Simulation summary

Calculations on a neutral Ni vacancy (next to 6 Mn, 4 Ni and 2 Pt) in Mn5PtNi6 (space group Pmmm) (24-atom cell) with HISS yield a net spin moment of the cell of 48.95 μB and a largest spin moment on one atom of 4.154 μB.
With OFR2, we obtain for W substituting for Ti (site 1 of 3) in Ti5Co3 (space group P4/mmm) (1 in 20) (remark: doubtful) a net spin moment of the cell of 8.336 μB.
Calculations on Mo substituting for Ta in magnesium tantalum nitride Mg2TaN3 (space group C2/m) (1 in 6) with TM yield a net spin moment of the cell of 1 μB.
With DFT-PBEsol, we obtain for W substituting for Ta in Ba2LuTaO6 (barium lutetium tantalate) (space group Fm-3m) (1 in 4) (remark: doubtful) a net spin moment of the cell of 0.333 μB and a largest spin moment on one atom of 0.142 μB.
With r²SCAN+rVV10, we obtain for a neutral H interstitial in RbBe2F5 (space group C2) (32-atom cell) a net spin moment of the cell of 1 μB and a largest spin moment on one atom of 0.773 μB.
Calculations on P substituting for O in CoB2SnO6 (space group R-3) (1 in 18) with DFT-r2SCAN yield a net spin moment of the cell of 8 μB and a largest spin moment on one atom of 2.686 μB.
Calculations on Ba substituting for Cs in Cs2NiP2S6 (space group P2_1/c) (1 in 8) with DFT-r2SCAN yield a net spin moment of the cell of 7 μB and a largest spin moment on one atom of 1.413 μB.
With DFT-PBEsol, we obtain for P substituting for Te (next to 6 Ca) in SrCa2Te3 (space group P-3m1) (16.7% P) (remark: doubtful: the moment doesn't fit the electron count, so bands are partly filled on this k-mesh) a net spin moment of the cell of 0.833 μB and a largest spin moment on one atom of 0.458 μB.
Calculations on P substituting for S (site 1 of 6) in cadmium zinc sulfide Cd7ZnS8 (space group Amm2) (1 in 16) with OFR2 (remark: doubtful) yield a net spin moment of the cell of 0.333 μB and a largest spin moment on one atom of 0.083 μB.
With PBEsol+U, we obtain for Co substituting for Bi in trirutile MgBi2O6 (1 in 8) (remark: doubtful: the moment doesn't fit the electron count, so bands are partly filled on this k-mesh) a net spin moment of the cell of 2.734 μB and a largest spin moment on one atom of 1.825 μB.
With DFT-r2SCAN, we obtain for a neutral vacant N site (next to 3 In and 3 Y) in yttrium scandium indium nitride YSc3In2N6 (space group P-3m1) (36-atom cell) (remark: doubtful: the moment doesn't fit the electron count, so bands are partly filled on this k-mesh) a net spin moment of the cell of 0.623 μB and a largest spin moment on one atom of 0.049 μB.
With DFT-HSE06, we obtain for a neutral Co-on-Se antisite in CoSeBr (space group Pmmn) (24-atom cell) a net spin moment of the cell of 5 μB and a largest spin moment on one atom of 2.142 μB.
With DFT-PBEsol, we obtain for vanadium substituting for Sn in barium hafnium tin oxide Ba3HfSn2O9 (space group P-3m1) (1 in 6) a net spin moment of the cell of 1 μB and a largest spin moment on one atom of 0.824 μB.
Calculations on Se substituting for Br in a sheet of cadmium manganese bromide CdMn2Br6 (1 in 24) with GAM yield a net spin moment of the cell of 39 μB and a largest spin moment on one atom of 4.528 μB.
With PBEsol+D3(BJ), we obtain for Cd substituting for Al in Rh2O3(II)-type alumina (1 in 16) a net spin moment of the cell of 1 μB and a largest spin moment on one atom of 0.178 μB.
With DFT-PBEsol, we obtain for a neutral I vacancy (next to 6 Sr) in SrCaNI (space group P-6m2) (32-atom cell) (remark: doubtful: the moment doesn't fit the electron count, so bands are partly filled on this k-mesh) a net spin moment of the cell of 0.778 μB and a largest spin moment on one atom of 0.013 μB.